DFT results

According to DFT (r2SCAN), the (221) tetragonal Co3Ga8Mn surface in P4/mmm, no. 123 has a work function of 4.5 eV. According to DFT (r2SCAN), orthorhombic Ag2HfO3 in Immm, no. 71 has a volume of 13 Å³ per atom. At the r2SCAN+rVV10 level, rhombohedral Ca5S4Te in R-3m, no. 166 shows a density of 3.09 g/cm³, an energy above competing phases of 33 meV/atom and a cohesive energy of 4.93 eV/atom. At the hybrid DFT (HSE06) level, monoclinic Ag2BiIO6 in C2/m, no. 12 shows a theoretical least direct gap of 2.45 eV. At the DFT (r2SCAN) level, hexagonal AlGaPr in P-6m2, no. 187 shows a density of 5.57 g/cm³, an energy above competing phases of -8 meV/atom and a states at Fermi level of 0.44 per eV per atom. According to DFT (r2SCAN), cubic B3BiCs4N6 in Im-3m, no. 229 has a density of 5.06 g/cm³, an energy above competing phases of 815 meV/atom, a cohesive energy of 3.72 eV/atom and a states at Fermi level of 0.52 per eV per atom. At the DFT (r2SCAN) level, monoclinic C4La2Ni2PtSc in Cm, no. 8 shows a net magnetic moment of 0.0 μB per atom. At the DFT (r2SCAN) level, Al3RuO6 in P2/c shows a density of 5.10 g/cm³, an energy above competing phases of 77 meV/atom and a cohesive energy of 6.08 eV/atom. At the r2SCAN+U level, Ag2HfV2O8 in P-3 (no spin) shows a volume of 15 Å³ per atom. At the r2SCAN+rVV10 level, CdBr2Cl3 in P-1 shows a density of 3.81 g/cm³, an energy above competing phases of 57 meV/atom and a cohesive energy of 2.08 eV/atom. At the hybrid DFT (HSE06) level, tetragonal Al2BeMnO6 in I4_1/amd, no. 141 shows a theoretical least direct gap of 3.20 eV, a density of 4.00 g/cm³ and an energy above competing phases of 101 meV/atom. At the r2SCAN+rVV10 level, triclinic GeNbO5Sb in P1, no. 1 shows a net magnetic moment of 0.0 μB per atom. At the DFT (r2SCAN) level, orthorhombic Au2FeZr5 in Pnma, no. 62 shows a volume of 20 Å³ per atom. According to DFT (r2SCAN), tetragonal HfMg2V in I4/mmm, no. 139 has a density of 5.73 g/cm³, an energy above competing phases of 89 meV/atom, a cohesive energy of 3.53 eV/atom and a states at Fermi level of 0.20 per eV per atom. At the DFT (r2SCAN) level, Sr3SnOS4 in Pca21 shows a formation energy of -2.0 eV per atom. At the DFT (r2SCAN) level, orthorhombic Sb5Sn3Ti in Pmmm, no. 47 shows a theoretical band gap of 0.0 eV. According to PBEsol+DMFT at 600 K with a fixed double counting, cubic Mn4MoTi in F-43m, no. 216 (double counting: fixed, bands: pbesol, kelvin: 600) has a magnetic ions' share of the states at the poorer edge of the gap by DMFT, taken as 0 if there is no gap or a wide band sets it of 0.00 %. According to r2SCAN+U, hexagonal F2Mn in P-6m2, no. 187 has a largest atomic moment of 4.08 μB, a magnetisation of 0.00 T and a lead of parallel spins over the best other order of -24.9 meV per magnetic atom. When F2Mn (rutile, P42/mnm) is measured, the ordered moment is 5 μB (for Mn). According to PBEsol+DMFT at 600 K with a fixed double counting, paramagnetic, tetragonal Cu3Fe3Ni2 in P4mm, no. 99 (double counting: fixed, bands: pbesol, kelvin: 600) has a paramagnet's gap by DMFT of 0.0 eV, a paramagnet's largest lasting local moment along one axis by DMFT of 2.45 μB and a largest instantaneous local moment along one axis by DMFT of 2.67 μB. According to DFT (r2SCAN), rhombohedral Ge3La3Sc in R3c, no. 161 has a formation energy of -0.9 eV per atom. According to r2SCAN+rVV10, triclinic HgMoSe6Th in P1, no. 1 has a formation energy of -1.0 eV per atom. According to DFT (r2SCAN), the (11-2) monoclinic GePdSc2 surface in P2_1/m, no. 11 has a work function of 4.0 eV. According to r2SCAN+U, hexagonal BaCr2O6Re in P6_322, no. 182 has a bulk modulus of 99 GPa. According to r2SCAN+rVV10, trigonal FeNbTe2 in P3m1, no. 156 has a bulk modulus of 42 GPa. According to r2SCAN+rVV10, trigonal La2O7W in P3, no. 143 has a theoretical least direct gap of 3.09 eV. At the DFT (r2SCAN) level, BaCaPtAs2 in Cmc21 shows a density of 6.76 g/cm³, an energy above competing phases of 12 meV/atom and a cohesive energy of 4.31 eV/atom. According to AFQMC on cohesion (with the RPA's size correction), trigonal AlC3NSi3 in P3m1, no. 156 has a cohesive energy by AFQMC of 6.28 eV per atom and a share of the cohesive energy that comes from correlation of 31 %. At the DFT (r2SCAN) level, the (010) monoclinic AlBeInN4Si surface in Pc, no. 7 shows a surface energy of 1.7 J/m². According to DFT (r2SCAN), Zn2Ga3Ge5 in I4/mmm has a volume of 20 Å³ per atom. According to r2SCAN+rVV10, Ag4PtSe3 in P-1 has a volume of 20 Å³ per atom. According to DFT (r2SCAN), trigonal As2O8Rb3Y in P-3m1, no. 164 has a volume of 17 Å³ per atom. At the r2SCAN+rVV10 level, monoclinic InRhSb2 in P2_1/c, no. 14 shows a volume of 24 Å³ per atom.